compound  symmetry  case  method  remark  surface energy γ [J m⁻²]
ZrFe4Si2  Pnnm, orthorhombic  (120) surface plane  r2SCAN  -  2.14
Fe2Pd3CuAl6  P-3m1, trigonal  (01-13) surface plane  PBEsol  -  1.81
ScZr2NbFe8  P3m1  (10-13) surface  r2SCAN+rVV10  -  2.69
Th2Co2In  P4/mbm, tetragonal  (201) surface plane, nonmagnetic calculation  r2SCAN  -  1.13
Hf4N3  R3m, rhombohedral  (10-14) surface plane  r2SCAN  -  2.05
Ba2PaVO6  Fm-3m, cubic  (111) surface plane  r2SCAN  -  1.10
Mn3TiTc2O9  Cc  (11-2) surface  r2SCAN+U  -  1.33
AsCl5  P4/nmm, tetragonal  (210) surface plane  r2SCAN+rVV10  perhaps lowered by a distortion  0.13
HgCdGeSiP4  I-4, tetragonal  (101) surface plane  r2SCAN+rVV10  -  0.87
MnNi2Ga3  P-3m1, trigonal  (10-11) surface plane  r2SCAN  perhaps lowered by a distortion  1.17
BiTiOsO6  Pna21  (010) surface  r2SCAN  -  0.95
CsAgI2  C2/c, monoclinic  (22-1) surface plane  r2SCAN  -  0.11